Simulation summary

Calculations on Cl on the O site (Cl(O)) in GeO6Sr2Ti (space group Fm-3m) (sublattice concentration 1/24) with DFT-PBEsol yield an average distance from the dopant site to its 2 nearest neighbors of 2.262 Å and a volume change per atom of 3.809 %.

With DFT-PBE, we obtain for a substitutional Sb atom (Sb(S)) in S (space group P3_221) (sublattice concentration 1/27) an average distance from the dopant site to its 2 nearest neighbors of 2.467 Å and a volume change per atom of 3.094 %.

With DFT-PBE, we obtain for S on the Cl site (S(Cl)) in CaCdClP (space group Pmm2) (doped with 25% sulfur) (remark: doubtful) an average distance from the dopant site to its 2 nearest neighbors of 2.614 Å.

With DFT-PBE, we obtain for P on the C site (P(C)) in C3N6Na5 (space group Im-3m) (sublattice concentration 1/6) an average distance from the dopant site to its 2 nearest neighbors of 1.513 Å and a volume change per atom of 4.078 %.

Calculations on N substituting for O (next to 2 Nb) in Pb2FeNbO6 (space group Pmm2) (8.33% N) with DFT-PBEsol (remark: not the ground state; doubtful: the cells may differ in a second way, such as a distortion that only some of them made, so their differences needn't come from the stated change) yield an average distance from the dopant site to its 2 nearest neighbors of 1.950 Å.

Calculations on Sb substituting for Se (site 3 of 5) in TeSe5 (space group P1) (1 in 25) with DFT-PBEsol (remark: doubtful: the cells may differ in a second way, such as a distortion that only some of them made, so their differences needn't come from the stated change) yield an average distance from the dopant site to its 2 nearest neighbors of 2.779 Å.

With DFT-PBEsol, we obtain for P on the O site (P(O)) (site 3 of 8) in LaO8ScTa2 (space group P1) (sublattice concentration 1/16) an average distance from the dopant site to its 2 nearest neighbors of 2.530 Å and a volume change per atom of -0.339 %.

With DFT-r2SCAN, we obtain for Se on the P site (Se(P)) (next to 2 P) in HgP4 (space group P2_1/c) (sublattice concentration 1/24) (remark: doubtful: a label or description may not fit the structure that was computed) an average distance from the dopant site to its 2 nearest neighbors of 2.476 Å.

Calculations on Cd on the Ag site (Cd(Ag)) in Ag2BaSe4Sn (space group I222) (doped with 25% cadmium) with DFT-PBE (remark: doubtful) yield an average distance from the dopant site to its 2 nearest neighbors of 2.643 Å.